Simulation summary

With optB88-vdW//rev-vdW-DF2, we obtain for CCF₃(ads) → CCF₂(ads) + F(ads) on the Ir(111) surface (remark: not checked against measurements) a reaction energy with each species adsorbed separately of 0.47 eV.

With r2SCAN on r2SCAN+rVV10 geometries, we obtain for V_O at the 180° domain wall parallel to (100) in the polar orthorhombic Pca2₁ phase of ZrO₂ (with the tetragonal pattern reversed and the polar layers in register, charge +2, defect at (0.25, 0.25, 0.25) of the non-polar parent's cell, 4-fold O site, one defect per 51 Å² of wall) (remark: not checked against measurements; uncorrected for its images' field, which can attract the wall) an absolute energy difference between the two domains of 0.000 eV.

With HSE06 (relaxed in HSE06), we obtain for O_i defect in amorphous In-Ga-Zn oxide, cation ratio In:Ga:Zn = 5:1:3 (remark: a learned potential made the glass; not checked against measurements, and a related check on crystals missed) a standard deviation of the ε(0/-2) transition level across defect sites of 0.13 eV, a standard deviation of the ε(0/-1) transition level across defect sites of 0.19 eV, a standard deviation of the ε(-1/-2) transition level across defect sites of 0.24 eV, an intersite standard deviation of the height of the (0/-2) level above the top of the valence band of 0.16 eV, an intersite standard deviation of the height of the (0/-1) level above the top of the valence band of 0.22 eV and an intersite standard deviation of the height of the (-1/-2) level above the top of the valence band of 0.25 eV.

With CCSD(T)//ωB97X-D3(BJ), we obtain for dissociative ionization of gas-phase NI₂ by electron impact to give NI⁺ + I + 2e⁻ (remark: not checked against measurements) a 0 K thermochemical limit for the reaction of 10.87 eV.

Calculations on Al(CH₃)Cl₂(ads) → AlCl₂(ads) + CH₃(ads) on γ-TiAl(110) with Al termination with r2SCAN+rVV10//rev-vdW-DF2 (remark: the same calculation in rev-vdW-DF2 missed its lab check; the slab's lower magnetic state isn't used; the top lies below the separated reactants or products) yield an ETS − EIS, with the adsorbed reactant as initial state of 0.38 eV and an energy of the activated complex relative to the reactant in the gas phase of -1.48 eV.

With scalar-relativistic PBE0, we obtain for an isolated pair of neutral Kr and Te atoms (lowest electronic state found, relative to the separate atoms) (remark: not checked against measurements) an interatomic potential at 0.3 Å of 10973.8 eV, an interatomic potential at 0.35 Å of 7504.1 eV, an interatomic potential at 0.4 Å of 5224.7 eV, an interatomic potential at 0.45 Å of 3698.0 eV, an interatomic potential at 0.5 Å of 2707.6 eV and an interatomic potential at 0.6 Å of 1563.4 eV.

With ωB97X-D3(BJ), we obtain for gaseous Mo(PF3)4⁻ (doublet, anion of: tetrakis(trifluorophosphine)molybdenum) a Hirshfeld charge on Mo of -0.06 e, a least positive Hirshfeld charge on one trifluorophosphine ligand of -0.27 e, a most positive Hirshfeld charge on one trifluorophosphine ligand of -0.22 e, a net Hirshfeld spin population at the Mo site of 0.54, a lowest Hirshfeld spin population on one trifluorophosphine ligand of 0.00 and a highest Hirshfeld spin population on one trifluorophosphine ligand of 0.21.

With DFT-PBEsol, we obtain for the Hf vacancy on Si-terminated C49 HfSi2(021) (ideal cut) (remark: not checked against measurements; its lowest form is Si vacancy plus Hf vacancy plus Si adatom; a lower form of the defect may exist; another, rearranged cut of this plane is lower; this ideal face wouldn't be stable in equilibrium) a ΔEf^eff vs. stoichiometric bulk at 300 °C of 1.06 eV.

Calculations on an isolated pair of neutral Ti and Tl atoms (lowest electronic state found, classical scattering by the repulsive part of the potential, by centre-of-mass energy) with scalar-relativistic LDA (remark: not checked against measurements) yield a cross section for momentum transfer at an energy of 100 eV of 4.72 Å², a cross section for momentum transfer at an energy of 300 eV of 2.92 Å², a cross section for momentum transfer at an energy of 1000 eV of 1.61 Å² and a cross section for momentum transfer at an energy of 3000 eV of 0.858 Å².

With ωB97X-D3(BJ), we obtain for gaseous CoH2Cl⁻ (quartet, anion of: chlorodihydridocobalt) a Co(center)–H(ligand) distance of 1.649 angstrom, a Co–Cl interatomic distance of 2.282 angstrom, a Cl–Co–H angle of 119 deg and a H–Co–H angle of 120 deg.

With LAK + Landauer transport, we obtain for interstitially dissolved nitrogen at the asymmetric 70° boundary between (10 -6 -4 1) and (8 -6 -2 -9) facing planes in hcp ruthenium (site ranked 16 of 130 from the most stable by a learned potential, 0.99 solute atoms per nm²) (remark: the same calculation in r2SCAN missed its lab check on pure metals' clean boundaries) an additional specific resistance due to the solute of -0.011 fΩ m², a specific resistance of 0.754 fΩ m², a mean electron reflectance with the (10 -6 -4 1) grain as the incident side of 51.4 %, a mean electron reflectance with the (8 -6 -2 -9) grain as the incident side of 57.3 % and a Landauer conductance per unit cross-sectional area of 0.7210 ×10¹⁵ S/m².

With DFT (r2SCAN), we obtain for argon interstitial migration in bixbyite indium oxide in Ia-3 (path: the lowest for long-range travel, charge 0) (remark: not checked against measurements) a migration barrier at a hydrostatic volumetric strain of -1.5% of 2.660 eV, a migration barrier at a hydrostatic volumetric strain of +1.5% of 2.620 eV, a lowest migration barrier over all orientations under -2% biaxial strain in the (001) plane of 2.438 eV, a lowest migration barrier over all orientations under +2% biaxial strain in the (001) plane of 2.331 eV, a migration energy at -1% strain under uniaxial stress along [110], most favorable orientation of 2.603 eV and a migration energy at +1% strain under uniaxial stress along [110], most favorable orientation of 2.648 eV.